formula; space group; case; method; remark; result
Pd6 Sb1 V1; P4/mmm; neutral Pd vacancy (next to 8 Pd and 4 Sb), 32-atom cell, from the pure elements; HSE06; doubtful: it includes the strain energy of another functional's geometry; defect formation energy 1.21 eV
As1 La2 Se1(001) surface; I41/amd; 6.1 Å film; MS1; doubtful; work function 2.60 eV
Ir1 Sn2; Fm-3m; Pt incorporated on the Ir sublattice, 1 in 8; r2SCAN; -; "lattice constant a 6.374 Å; mean distance from the doped site to its 8 nearest neighbours 2.793 Å; change in volume per atom 0.600 %"
Bi3 Sr5; P63/mcm; Ca incorporated on the Sr sublattice (3-fold site), 1 in 20; r2SCAN; -; substitution energy 0.17 eV
ordered Mg0.125Zn0.875O; C2; neutral Li at an interstitial site, 32-atom cell, from the pure elements; TM; doubtful: it includes the strain energy of another functional's geometry; defect formation energy -0.48 eV
C2N2H5Cl; Cmc21; sheet, 3 layers; vdW-DF-cx; doubtful; electron affinity 4.07 eV
Ba2 Co2 La1 O8 Ta1; P4/mmm; neutral Co vacancy, 28-atom cell; HSE06; -; "net spin moment of the cell 7.76 μB; largest spin moment on one atom 2.498 μB"
Ag1 In4 Mg5(110) surface; P4/mmm; 9.2 Å film; LDA; -; work function 3.84 eV